DFT results

[HSE06] rhombohedral SrNiZnGa in No. 160: softest optical mode frequency at q = 0 (negative if unstable) = 70.23 1/cm
[HSE06+D3(BJ)] tetragonal Zr2NbTe2 in No. 139: softest optical mode frequency at q = 0 (negative if unstable) = 71.71 1/cm
[r²SCAN] monoclinic Ag2HgGeSSe3 in No. 8, (001) plane strained biaxially by +1%, remaining dimensions unchanged: softest optical mode frequency at q = 0 (negative if unstable) = 20.47 1/cm
[PBEsol] trigonal Mg2TiO4 in No. 164, +3% shear, axes [1-100] and [0001]: softest optical mode frequency at q = 0 (negative if unstable) = 90.13 1/cm, mean high-frequency relative permittivity = 3.515, isotropically averaged refractive index n(λ → ∞) = 1.875; vs experimental value: unstrained Mg2TiO4 (cubic, Fd-3m): refractive index 1.959 (at 589 nm)
[PBEsol] cubic Rb2SrCdCl6 in No. 225: softest optical mode frequency at q = 0 (negative if unstable) = -56.91 1/cm, mean high-frequency relative permittivity = 2.833, isotropically averaged refractive index n(λ → ∞) = 1.683, double refraction (ne − no) = 0.000
[PBEsol] SrSnHgO2Br2 in Cm, on the lattice of SrSnHgO2Cl2: softest optical mode frequency at q = 0 (negative if unstable) = 56.37 1/cm, mean high-frequency relative permittivity = 5.640, isotropically averaged refractive index n(λ → ∞) = 2.375
[SevenNet-l3i5 (machine-learned potential)] rhombohedral Al6TeO12 in No. 148: softest optical mode frequency at q = 0 (negative if unstable) = 213.6 1/cm
[r2SCAN+rVV10] monoclinic SrPb2O2F2 in No. 12: softest optical mode frequency at q = 0 (negative if unstable) = 28.33 1/cm
[r²SCAN] trigonal ordered Mg0.5Hg0.5Se0.75Te0.25 in No. 156, under biaxial strain of +2% in the (0001) plane: softest optical mode frequency at q = 0 (negative if unstable) = 18.83 1/cm
[HSEsol] orthorhombic ReTiB2 in No. 38: softest optical mode frequency at q = 0 (negative if unstable) = 208.7 1/cm
[PET-MAD-S 1.6+D3(BJ) (machine-learned potential)] RhBr3 in C2/m: softest optical mode frequency at q = 0 (negative if unstable) = 74.97 1/cm
[r²SCAN] In2SnTe in I-42d: softest optical mode frequency at q = 0 (negative if unstable) = 35.90 1/cm, lattice thermal conductivity (κxx + κyy + κzz)/3 at 300 K = 4.374 W/(m K), in-plane (⊥ c) lattice thermal conductivity at 300 K = 4.468 W/(m K), lattice contribution to the c-axis thermal conductivity at 300 K = 4.186 W/(m K), mean phonon thermal conductivity κph at 300 K, excluding phonon-isotope scattering = 4.410 W/(m K)